Calculated properties

| Crystal | Space group | System | Theory | Remark | Result |
|---|---|---|---|---|---|
| gas-phase dissociative ionization e⁻ + Ni(CO)(PMe3) → Ni(PMe3)⁺ + CO + 2 e⁻ | - | - | PBE0-D3(BJ)//ωB97X-D3(BJ) | not checked against measurements; the double hybrid and the other functionals disagree | thermochemical threshold energy at 0 K 7.55 eV |
| Ru (ruthenium) | No. 194 | uniaxial strain ⊥ (11-20), zero transverse strain | DFT-r2SCAN | past the first instability in r2SCAN | distance between the Ru-Ru neighbours that the load stretches most (at 12% tensile strain) 3.029 Å; distance between the Ru-Ru neighbours that the load stretches most (at 15% tensile strain) 3.110 Å; distance between the Ru-Ru neighbours that the load stretches most (at 18% tensile strain) 3.191 Å; distance between the Ru-Ru neighbours that the load stretches most (at 21% tensile strain) 3.272 Å; distance between the Ru-Ru neighbours that the load stretches most (at 24% tensile strain) 3.353 Å |
| gaseous WCl5(OiPr)⁺ | - | doublet, cation of: pentachloro(isopropoxo)tungsten | ωB97X-D3(BJ) | the ion is at best metastable | shortest W-Cl distance (center to ligand) 2.207 Å; longest W-Cl distance (center to ligand) 2.451 Å; W-O distance 1.748 Å; smallest Cl-W-Cl angle 63 degrees; largest Cl-W-Cl angle 168 degrees; smallest Cl-W-O angle 94 degrees |
| diamond cubic silicon | No. 227 | (Co_i–Al_Si) defect complex, charge 0, spin 1, about C3v symmetry, nucleus: Si with 4 Si at 2.35 to 2.36 Å, 4.58 Å from the atom with the most spin, mean of 3 alike | PBEsol on HSE06 geometries | - | net spin on the atom (in its Voronoi cell) 0.009 electrons |
| an isolated pair of neutral Y and W atoms | - | lowest electronic state found, head-on collision, by centre-of-mass energy | scalar-relativistic MP2 | not checked against measurements; lacks spin-orbit coupling, which matters here; far from CCSD(T), as second order isn't enough | distance of closest approach (at 3 eV) 1.732 Å; distance of closest approach (at 10 eV) 1.583 Å; distance of closest approach (at 30 eV) 1.404 Å |
| amorphous HfO2 with 6.7 OH per nm² | - | reaction [C4H4N]* + Hf(NMe2)4 → NMe2* + [C4H4N]Hf(NMe2)3 (Hf(NMe2)4 = tetrakis(dimethylamido)hafnium) at a full inhibitor layer of pyrrole (bound by pyrrole + OH* → C4H4N* + H2O; 3.3 per nm²), 1.19 nm² cell | HSE06-D3(BJ)//r2SCAN+rVV10 | not checked against measurements; one patch of a glass that a learned potential made; other bonds change too | reaction energy (from the separated reactants to the separated products) 0.19 eV |
| H at a subsurface interstitial site of Rh(111) | - | H areal density 1.8 nm⁻², energetically preferred site between 2.15 and 4.3 Å deep | r2SCAN+rVV10 on rescaled rev-vdW-DF2 geometries | the same calculation in rev-vdW-DF2 missed its lab check on pure metals; the slab may have a lower magnetic state | absorption energy (H taken from gaseous ½ H2, negative if exothermic) 0.30 eV; energy relative to H on the surface 0.92 eV |
| cleavage of chlorine from surface-bound AlH2Cl, with AlH2 and Cl both staying adsorbed, on Al3Ta(110) terminated by aluminum | - | - | rev-vdW-DF2 | - | Al-Cl distance in the transition state (breaking bond) 3.29 Å; magnitude of the transition state's imaginary frequency (rigid slab) 55 cm-1; net Bader charge on the adsorbate in the transition state -1.14 e; zero-point correction to the forward barrier -0.05 eV |
| chlorine substituting for oxygen in amorphous InGaZnO4 generated with a cooling rate of 270 K/ps | - | charge +1, as a chloride ion, with Cl bonded to Ga at 2.21 Å, In at 2.57 Å, In at 2.65 Å | DFT-r2SCAN | a learned potential made the glass | highest harmonic wavenumber of the defect's atoms, with the host held 317 cm-1; Bader charge of that Cl -0.59 e |
| HI on tetragonal MoSi2(112) with Si termination | - | - | optB88-vdW//rev-vdW-DF2 | the same calculation in rev-vdW-DF2 missed its lab check; some starts fell apart, so it may be short-lived | adsorption energy (negative if bound) -0.37 eV |
| adsorbed Al(CH3)ClF on Al/Ir-terminated IrAl(110) | - | - | rev-vdW-DF2 | this method missed its lab check | adsorption energy (negative if bound) -2.07 eV; formation energy (against Al(s), CH4(g), HCl(g), HF(g) and H2(g)) -3.86 eV |
| zinc-blende GaP | F-43m | C on Ga's site, in the growth that favours it most, with chemical potentials relative to the elements of 0 eV for C and -1.05 eV for Ga | r2SCAN with HSE06 band edges | not converged with the cell's size; not checked against measurements | formation energy with Fermi level at valence band top (charge -2) 7.52 eV |
| wz-Al0.75Sc0.25N with a cation-site Y concentration of 16.7% | - | (0001) growth plane, -2% biaxial strain, disorder represented by a single quasi-random Al28Sc12Y8N48 supercell | r2SCAN+rVV10 | - | effective coordination number of Al 3.9; mean bond length of Al 1.904 Å; effective coordination number of Y 4.0; mean bond length of Y 2.201 Å; effective coordination number of Sc 4.0; mean bond length of Sc 2.081 Å |
| N2O on fluorinated α-Al2O3(0001) with 15.3 bridging F/nm² | - | undissociated, 0.73 molecules/nm² | r2SCAN+rVV10 | - | deformation energy of the surface 0.00 eV; deformation energy of the adsorbate 0.00 eV; interaction energy of the deformed adsorbate and surface -0.18 eV; nonlocal dispersion term of the adsorption energy -0.12 eV; zero-point energy change on adsorption 0.01 eV; highest harmonic wavenumber of the adsorbate 2343 cm-1 |
| rhombohedral lithium niobate | No. 161 | point defect As_i, chemical potentials referenced to the elemental phases | DFT-HSE06 | a lower state may be missing; the guest may have taken a host atom's site; not checked against measurements | formation energy with Fermi level at valence band top (charge +3) -7.47 eV |
| β-silicon nitride | - | point defect Zr_Si, charge -1, spin 1/2, about Cs symmetry, nucleus: Zr with 5 N at 2.02 to 2.70 Å, part of the defect and with the most spin | r2SCAN on HSE06 geometries | - | net spin on the atom (in its Voronoi cell) 0.467 electrons |